Calculated properties

| Formula | Case | Theory | Remark | Quadrupole coupling C_Q of ⁷¹Ga [MHz] |
|---|---|---|---|---|
| amorphous Ga-Zn-O with Ga:Zn = 5:1 | Ga atom (bonded to 4 O; 2.68 Å from the defect) at interstitial H (charge +1; as a hydroxyl; nearest metals Ga at 2.5 Å, Ga at 2.6 Å, Ga at 2.6 Å, Ga at 2.7 Å and Ga at 3.3 Å) | LAK on r2SCAN geometries | such values missed their lab check; a learned potential made the glass; includes a lasting rearrangement of the glass | 19.4 |